Computed values

CH3 adsorbed on the Ir(111) surface with 7.8 preadsorbed CH3 per nm², slab cell with a surface area of 1.03 nm²
functional: r2SCAN+rVV10//rev-vdW-DF2
remark: the same calculation in rev-vdW-DF2 missed its lab check on clean surfaces
adsorbate binding energy (negative = attractive): -1.20 eV
change in adsorbate binding energy from the clean surface (positive = weakened, negative = strengthened): 0.96 eV

PO* → O* + P* on Si-terminated NbSi2(10-12)
functional: harmonic transition-state theory on optB88-vdW//rev-vdW-DF2
remark: the same calculation in rev-vdW-DF2 missed its lab check on barriers
log10 of the forward rate constant in s⁻¹ at 200 °C: 11.6
log10 of the forward rate constant in s⁻¹ at 300 °C: 11.8
log10 of the forward rate constant in s⁻¹ at 400 °C: 12.0

isolated neutral Nb–Ba diatomic system, lowest-energy state found, zero impact parameter, as a function of c.m. collision energy
functional: scalar-relativistic ωB97M-V
remark: not checked against measurements
distance of closest approach at 1000 eV: 0.711 Å
distance of closest approach at 3000 eV: 0.510 Å

prereaction complex for gas-phase formation of Zn(NH2NH)(CH3) and CH4 from Zn(CH3)2 and N2H4 by protonolysis, spin singlet
functional: ωB97X-D3(BJ)
length of the Zn–C bond that is cleaved in the reaction: 1.97 Å
Zn-C MBO (bond broken on reaction): 0.97
length of the H–N bond that is cleaved in the reaction: 1.01 Å
H-N MBO (bond broken on reaction): 0.98
r(Zn–N) for the bond made in the reaction: 2.33 Å
Mayer bond order of the new Zn–N bond made by the reaction: 0.22

amorphous SiO2 with 4.1 OH per nm², reaction O-H* + HfCl4 → O-HfCl3* + HCl at a full inhibitor layer of (dimethylamino)trimethylsilane (bound by SiMe3(NMe2) + H* → SiC3H9* + C2H7N; 2.8 per nm²), less one molecule per cell,, 1.45 nm² cell, gas at 10 Pa
functional: transition-state theory on r2SCAN+rVV10
remark: not checked against measurements; one patch of a glass that a learned potential made; the slab has a lower form; with estimated vibrations
log₁₀ of the net reaction rate per surface site (s⁻¹) at 150 °C, side reactions ignored: 2.7
log₁₀ of the net reaction rate per surface site (s⁻¹) at 250 °C, side reactions ignored: 2.1
log₁₀ of the net reaction rate per surface site (s⁻¹) at 350 °C, side reactions ignored: 1.7

diamond cubic Si in Fd-3m, Sn on Si's site next to interstitial Si, net spin 0 μB at charge +2 and 1 μB at charge +1
functional: HSE
remark: one charge is never the lowest (negative U); such values missed their lab check
ΔE_rel at q = +2, initial geometry q = +1: 0.29 eV
Huang–Rhys S of the final charge state +2 after a vertical transition at the geometry of charge state +1: 15
effective mode energy in charge state +2, one-dimensional +2/+1 configuration coordinate: 20 meV
effective mode energy in charge state +1, one-dimensional +2/+1 configuration coordinate: 18 meV
emission linewidth at 0 K for hole capture by the +1 charge state: 0.19 eV

reaction of adsorbed cyclo[C(O)CH2CH2CHCHCH2CH2CH] with adsorbed O to adsorbed cyclo[C(O)CH2CHCHCHCH2CH2CH] and OH on Cu(111)
functional: harmonic transition-state theory on optB88-vdW//rev-vdW-DF2
remark: the same calculation in rev-vdW-DF2 missed its lab check on barriers
log10 of the forward rate constant in s⁻¹ at 200 °C, per site at unit coverages: 7.5
log10 of the forward rate constant in s⁻¹ at 300 °C, per site at unit coverages: 8.4
log10 of the forward rate constant in s⁻¹ at 400 °C, per site at unit coverages: 9.0
log10 of the reverse reaction rate per site in s⁻¹ at unit coverages and 300 °C: 7.4

•O=Al2 center near the interface of a-Al2O3 with single-layer MoS2, 2.0 Å deep in a-Al2O3, measured from interface 2
functional: HISS
remark: one site in one model; the same calculation in HSE06 missed its lab check
0/-1 transition energy above the valence-band top of single-layer MoS2: 0.56 eV

the reaction NH* + O* → OH* + N* on Mo(111)
functional: harmonic transition-state theory on r2SCAN+rVV10//rev-vdW-DF2
remark: the same calculation in rev-vdW-DF2 missed its lab check on barriers
log10 of the forward rate constant in s⁻¹ at 200 °C, per site at unit coverages: 7.6
log10 of the forward rate constant in s⁻¹ at 300 °C, per site at unit coverages: 8.5
log10 of the forward rate constant in s⁻¹ at 400 °C, per site at unit coverages: 9.2
log10 of the reverse reaction rate per site in s⁻¹ at unit coverages and 300 °C: 10.1

TiN(111), with a full layer of O in the places of the next N, and H on one O in three, surface Ti atom (bonded to 2 O and 3 N, and to O of the adsorbate; 1.1 Å below the adsorbate-free surface's top heavy atom; one of 3 alike) beside reacted butanal (turned into C4H9O2 (with OH from the slab, on Ti)), coverage 1.08 per nm²
functional: r2SCAN ΔSCF on r2SCAN+rVV10 geometries
remark: its lab check passed, but had no case like this; an idealized termination; other products may be lower
ΔE_B(Ti 2p3/2) relative to the substrate line: 0.26 eV
initial-state Ti 2p3/2 chemical shift referenced to the substrate signal: 0.39 eV
Ti 2p3/2 final-state shift vs. the substrate line: -0.13 eV

gaseous AlCl2(NiPr2), name: dichloro(diisopropylamido)aluminium
functional: binary-encounter-Bethe (BEB) theory on Hartree-Fock orbitals with an ωB97M-V threshold
remark: not checked against measurements
⟨σ_ion v⟩ for Maxwellian electrons at kT_e = 2 eV: 4.9e-16 m³/s
⟨σ_ion v⟩ for Maxwellian electrons at kT_e = 3 eV: 4.1e-15 m³/s
⟨σ_ion v⟩ for Maxwellian electrons at kT_e = 5 eV: 3e-14 m³/s
⟨σ_ion v⟩ for Maxwellian electrons at kT_e = 10 eV: 1.7e-13 m³/s

an isolated pair of neutral Sn and Hf atoms, lowest electronic state found, spin-unrestricted
functional: scalar-relativistic r2SCAN
N_α − N_β at R = 0.9 Å: 2
N_α − N_β at R = 1 Å: 2
N_α − N_β at R = 1.1 Å: 2
N_α − N_β at R = 1.2 Å: 2
N_α − N_β at R = 1.3 Å: 2
N_α − N_β at R = 1.4 Å: 2

90° head-to-tail DW on (011) in o-HfO2 (Pca2_1), a twin that exchanges b and c, by the operation (a,c,b)
functional: HSE06 on r2SCAN+rVV10 geometries
remark: not checked against measurements
calculated VBM–CBM gap (of a single domain, on the supercell's k-mesh): 6.1 eV
calculated VBM–CBM gap (with the walls, on the supercell's k-mesh): 6.0 eV
VBM shift relative to a single domain: 0.06 eV
CBM relative to the single-domain CBM: 0.01 eV
size of the potential step across the wall: 0.13 eV

surface V_Ti on Ti5Si3(10-10) (Mn5Si3 prototype, Si/Ti termination), lowest-energy termination, no surface reconstruction
functional: GGA-PBEsol
remark: the same calculation in r2SCAN missed its lab check on pure metals' adatoms
hopping barrier along [001]: 0.76 eV
activation energy for diffusion along [001] (formation + migration), stoichiometric crystal at 300 °C: 2.53 eV

*CHNC(CH3)NC → *CNC(CH3)NC + *H over Ni(111)
functional: optB88-vdW//rev-vdW-DF2
remark: not checked against measurements
reaction energy with each species adsorbed separately: -0.70 eV

amorphous In2O3, O atom (bonded to 3 In; 3.79 Å from the defect) at an O vacancy holding one H (charge -1; as H on metal; the missing O was bonded to 3 In; nearest metals In at 2.1 Å, In at 2.4 Å, In at 2.5 Å, In at 3.2 Å and In at 3.6 Å)
functional: HSE06 on r2SCAN geometries
remark: such values missed their lab check; a learned potential made the glass; it may ionize in a larger cell; metals trap two of the electrons, and in HSE06 such forms are almost never as stable as charge +1; includes a lasting rearrangement of the glass
C_Q(¹⁷O): 5.72 MHz

a-InGaZnO (In:Ga:Zn = 3:1:1), Ga atom (bonded to 4 O; 3.21 Å from the defect) at an O vacancy holding one H (charge -1; as H on metal; the missing O was bonded to 2 In and 2 Zn; nearest metals Zn at 2.0 Å, In at 2.3 Å, In at 2.4 Å, Ga at 2.5 Å and Zn at 2.6 Å)
functional: HSE06 on r2SCAN geometries
remark: such values missed their lab check; a learned potential made the glass; it may ionize in a larger cell; metals trap two of the electrons, and in HSE06 such forms are almost never as stable as charge +1
C_Q (e²qQ/h) of ⁷¹Ga: 14.0 MHz

thermal ALD of Ni2Si on Ni-terminated δ-Ni2Si(100) (axes b < a < c) from Ni(iPr-dad)2, then SiH4, doses: 10 Pa for 2 s then 100 Pa for 10 s, with 5 s purges, iPr-dad: 1,4-diisopropyl-1,4-diazabutadiene
functional: a mean-field microkinetic model on rev-vdW-DF2 (worse than guessing on published processes)
remark: this model missed its lab check; growth from the precursor alone may be false; the model has no sink for the precursor's carbon, so any that stays limits growth; saturation is unsure, as dense layers rebuild the surface; no growth of Ni2Si, with solid C favoured; that may be false, as this functional puts deposition too far uphill; not yet steady
net areal density of Ni atoms added per cycle at 100 °C: 0.00 atoms/nm²
net areal density of Si atoms added per cycle at 100 °C: 0.0062 atoms/nm²

the gas-phase protolysis TaCl5 + N2H4 → Ta(NH2NH)Cl4 + HCl
functional: PBE0-D3(BJ)//ωB97X-D3(BJ)
remark: the same calculation in ωB97M-V missed its lab check on activation energies
TS enthalpy at 298 K relative to separated reactants (singlet pathway, step 2 of 2): -37.5 kJ/mol

gaseous SiOCl2, name: dichlorooxosilicon
functional: binary-encounter-Bethe (BEB) theory on Hartree-Fock orbitals with an ωB97M-V threshold
remark: not checked against measurements
total ionization cross section at an incident electron energy of 100 eV: 9.48 Å²
total ionization cross section at an incident electron energy of 200 eV: 7.59 Å²
total ionization cross section at an incident electron energy of 500 eV: 4.47 Å²
total ionization cross section at an incident electron energy of 1000 eV: 2.71 Å²

amorphous Al2O3 with 7.2 OH per 100 Å² of surface, reaction O-H* + AlMe2(OiPr) → O-AlMe(OiPr)* + CH4 (AlMe2(OiPr) = isopropoxodimethylaluminium) at a full inhibitor layer of acetic acid (bound by AcOH + OH* → C2H3O2* + H2O; 5.4 per nm²), less one molecule per cell,, 1.11 nm² slab cell, gas phase at 10 Pa
functional: transition-state theory on rev-vdW-DF2//r2SCAN+rVV10
remark: not checked against measurements; one patch of a glass that a learned potential made; the reference layer relaxed to a lower form; the slab has a lower form; with estimated vibrations
E_a(from adsorbed state, 250 °C) in the Arrhenius rate law: 1.62 eV
log10 of the forward rate constant from the adsorbed state (s⁻¹) at 250 °C: -2.0
log k_b (base 10, backward reaction, s⁻¹) at 250 °C: 7.4
log10 of the reaction probability per surface collision at 250 °C: -10.5

a-InGaZnO (In:Ga:Zn = 1:1:2), O atom (bonded to 1 In and 3 Zn; 3.79 Å from the defect) at an O vacancy (charge 0; the missing O was bonded to 1 In and 2 Zn; nearest metals In at 1.8 Å, Zn at 1.8 Å, Zn at 2.2 Å, Zn at 2.8 Å and In at 3.4 Å)
functional: r²SCAN
remark: not checked against measurements; a learned potential made the glass; with the core hole its sign may differ
initial-state ΔBE(O 1s) vs. the O mean in the defect-free film: 0.37 eV
ΔE_B(O 1s, initial state) with respect to the same site in the defect-free cell: -0.13 eV

electron-induced dipolar dissociation of gaseous FeO(OH)2 into FeO(OH)⁺ and OH⁻
functional: B2GP-PLYP-D3(BJ)//ωB97X-D3(BJ)
remark: not checked against measurements; spin-contaminated; an electronic state is unsure
thermochemical onset at 0 K: 10.73 eV

O⁻ production by DEA to gas-phase PO2H with P(O)H as the neutral fragment
functional: PBE0-D3(BJ)//ωB97X-D3(BJ)
remark: not checked against measurements
thermochemical onset at 0 K: 4.40 eV